{"formula": "trigonal AgCu₄Al₃", "sg": "P3m1", "case": "Au substitutional on Cu (next to 6 Al and 6 Cu), 25% Au doping", "xc": "DFT-LDA", "density of states within about 0.4 eV of the Fermi level [states/eV per atom]": 0.283}
{"formula": "monoclinic SrCa₂Ag₉", "sg": "C2/m", "case": "neutral Ca on the Ag site (site 1 of 3), 36-site supercell, all Δμ = 0 relative to the elemental phases", "xc": "r²SCAN", "formation energy [eV]": 0.94}
{"formula": "hexagonal InGaO₃", "case": "Re substitutional on Ga, 25% Re doping", "xc": "TASK", "remark": "doubtful: the moment doesn't fit the electron count, so bands are partly filled on this k-mesh", "net spin moment of the cell [μB]": 1.065, "largest spin moment on one atom [μB]": 0.931}
{"formula": "monoclinic MnCrAl₂B₂", "sg": "C2/m", "xc": "TM", "density of states within about 0.4 eV of the Fermi level [states/eV per atom]": 0.534}
{"formula": "orthorhombic Sr₄TiCoO₈", "sg": "Cmmm", "xc": "GGA-PBEsol", "lattice constant a [Å]": 5.358, "lattice constant b [Å]": 12.49, "lattice constant c [Å]": 5.354, "density [g/cm³]": 5.425, "mean distance to the nearest neighbour [Å]": 2.070, "mean distance from Sr to its 9 nearest neighbours [Å]": 2.630}
{"formula": "tetragonal BaLu₂O₄", "sg": "I4₁/amd", "case": "S substitutional on O, 1 in every 16 substituted", "xc": "GGA-PBEsol", "substitution energy [eV]": 2.49}
{"formula": "(100)-oriented orthorhombic WAlO₄ surface", "sg": "Cmmm", "case": "thickness t = 15.9 Å", "xc": "WC", "calculated band gap [eV]": 0.00}
{"formula": "tetragonal MgPt₆Al", "sg": "P4/mmm", "case": "neutral Al vacancy defect, 32-site supercell, all Δμ = 0 relative to the elemental phases", "xc": "mBEEF", "remark": "doubtful: it includes the strain energy of another functional's geometry", "formation energy [eV]": 4.15}
{"formula": "Ti4AgIn3", "sg": "Fmmm", "case": "Al substituting for In (next to 4 Ag and 8 Ti), 1 in 12", "xc": "HSE", "remark": "doubtful: it includes the strain energy of another functional's geometry", "substitution energy [eV]": -0.19}
{"formula": "triclinic ZrS₂Br₂", "sg": "P1̄", "case": "ultrathin sheet, 2-layer slab", "xc": "r2SCAN+D3(BJ)", "cleavage energy [J/m2]": 0.24}
{"formula": "dititanium trioxide", "case": "(112̄0) surface slab, ca. 8 Å thick", "xc": "HSE", "remark": "doubtful", "calculated band gap [eV]": 0.43}
{"formula": "Cs₂In₂As₂S", "case": "(110) surface slab, ~12 Å thick, indexed on the ordered crystal's axes, outermost Cs replaced by K", "xc": "HSE", "calculated band gap [eV]": 1.67}
{"formula": "rhombohedral Sc₃TiFe₈", "sg": "R3m", "case": "neutral Sc vacancy defect (next to 12 Fe, 1 Sc and 3 Ti), 36-site supercell, all Δμ = 0 relative to the elemental phases", "xc": "SOGGA", "remark": "doubtful: it includes the strain energy of another functional's geometry", "formation energy [eV]": 4.65}
{"formula": "(010)-oriented monoclinic Bi₃InS₆ surface", "sg": "P2₁/m", "case": "thickness t = 4.0 Å", "xc": "HSE", "calculated smallest direct gap [eV]": 2.189}
{"formula": "(110)-oriented tetragonal Ag₄SnSb surface", "sg": "P4/mmm", "case": "thickness t = 5.2 Å", "xc": "HSE", "remark": "doubtful: the average over energy may be far from the value at the Fermi level itself, and can even change the other way", "density of states within about 0.2 eV of the Fermi level [states/eV per atom]": 0.331}
{"formula": "(110)-oriented tetragonal RhCo surface", "sg": "P4mm", "case": "thickness t = 3.7 Å", "xc": "r²SCAN", "net magnetic moment [μB/atom]": 1.63}
{"formula": "orthorhombic Mn₂ZrCSi", "sg": "Cmcm", "case": "Fe substitutional on Mn, 1 in every 12 substituted", "xc": "N12", "density of states within about 0.4 eV of the Fermi level [states/eV per atom]": 0.746, "spin polarisation near the Fermi level [%]": -6.90, "net spin moment of the cell [μB]": 9.932, "largest spin moment on one atom [μB]": 1.011}
{"formula": "(110)-oriented triclinic V₂Se₃ surface", "sg": "P1̄", "case": "thickness t = 8.0 Å", "xc": "r²SCAN", "remark": "not the ground state; doubtful", "electron affinity [eV]": 4.76}
{"formula": "monoclinic Ba₂Sr₄N₃H₃", "sg": "C2/m", "xc": "LDA (VWN)", "remark": "doubtful: it includes the strain energy of another functional's geometry", "energy of mixing from Ba2NH and Sr2NH in the P-3m1 structure [meV/atom]": 2.868}
{"formula": "tetragonal In₄AlP₃Sb₂", "sg": "I4̄m2", "xc": "r2SCAN+D3(BJ)-ATM", "volume [Å³/atom]": 27.9}
{"formula": "monoclinic SrMgZn₃O₅", "sg": "Cm", "xc": "MACE-MPA-0 (machine-learned potential)", "remark": "doubtful: the cell and its end members may not have kept one structure", "energy of mixing from SrMg4O5 and SrZn4O5 in the C2/m structure [meV/atom]": -14.77}
{"formula": "(001)-oriented orthorhombic Sc₅Rh₆Ga surface", "sg": "Immm", "case": "thickness t = 20.0 Å", "xc": "HSE", "remark": "doubtful: it includes the strain energy of another functional's geometry", "surface energy [J/m2]": 1.92}
{"formula": "HfTi₂Al₂", "case": "(100) surface slab, ~7 Å thick, indexed on the ordered crystal's axes, outermost Al replaced by Mg", "xc": "DFT-LDA", "remark": "doubtful", "net magnetic moment [μB/atom]": 0.00}
{"formula": "monoclinic BaSb₃", "sg": "C2/m", "case": "Ge substitutional on Sb (3-fold site), 1 in every 24 substituted", "xc": "HSE", "substitution energy [eV]": 0.37}
{"formula": "(010)-oriented monoclinic MgSe₂ surface", "sg": "C2/m", "case": "thickness t = 8.9 Å", "xc": "MACE-MPA-0 (machine-learned potential)", "surface energy [J/m2]": 0.37}
{"formula": "(100)-oriented tetragonal Sc₄TiSb₅ surface", "sg": "I4/mmm", "case": "thickness t = 8.1 Å", "xc": "HSE", "remark": "doubtful: it includes the strain energy of another functional's geometry", "surface energy [J/m2]": 1.06}
{"formula": "Zr₃O", "case": "(112̄0) surface slab, ≈11 Å thick, Zr → Ti substitution at the outermost Zr sites", "xc": "GGA-PBEsol", "mean distance to the nearest neighbour [Å]": 2.182, "height between the outermost atoms [Å]": 9.412, "distance from a replaced site to the nearest atom of the rest of the film [Å]": 2.022}
{"formula": "tetragonal BaTi₄O₆", "sg": "P4/mmm", "case": "neutral O vacancy defect (6-fold site), 33-site supercell, all Δμ = 0 relative to the elemental phases", "xc": "GGA-PBEsol", "formation energy [eV]": 5.52}
{"formula": "cubic Ra₂ScPtO₆", "sg": "Fm3̄m", "case": "N substitutional on O, 1 in every 24 substituted", "xc": "HSE", "remark": "doubtful: the cells may be in different spin or electronic states, so their differences needn't come from the stated change", "density of states within about 0.4 eV of the Fermi level [states/eV per atom]": 0.407}
{"formula": "Ba2Cd", "sg": "I4/mmm", "case": "In substituting for Cd, 1 in 9", "xc": "GGA-PBEsol", "substitution energy [eV]": -0.37}
{"formula": "CrMn2Al", "sg": "P4/mmm", "case": "neutral Cr vacancy, 32-atom cell", "xc": "r²SCAN", "remark": "doubtful", "density of states within about 0.4 eV of the Fermi level [states/eV per atom]": 0.569, "spin polarisation near the Fermi level [%]": -20.14, "net spin moment of the cell [μB]": 37.31, "largest spin moment on one atom [μB]": 3.850}
{"formula": "orthorhombic KLaTi₂O₆", "sg": "Imm2", "case": "Ba substitutional on La, 1 in every 4 substituted", "xc": "HISS", "calculated gap between filled and empty levels [eV]": 0.000}